First-principles data

Crystal  Symmetry  Case  Theory  Remark  Result
alpha-quartz O2Si  #154  Va_O–Mg_Si center  HSE06  the host may rearrange around Mg_Si–v_O(+2); a lower state of Mg_Si–v_O(+2) may be missing; Mg_Si–v_O(+2) may not be converged; the host may rearrange around Mg_Si(+1); a lower state of Mg_Si(+1) may be missing  binding energy (positive if they attract) (Fermi level at the valence band's top) 1.70 eV
(010) CoO7P2Zn surface  #14  outermost layer Zn, subsurface Co  r2SCAN+U  -  moment within spheres of topmost atoms (Co) 2.53 μB
ordered In0.875Al0.125P  #216  -  r2SCAN+rVV10  -  formation energy -0.39 eV/atom
CuSi2P3  Cc  As on Si's site, site 4a at 0.48 0.08 0.5, in the growth that favours it most  r2SCAN with HSE06 band edges  -  formation energy with Fermi level in mid gap 1.09 eV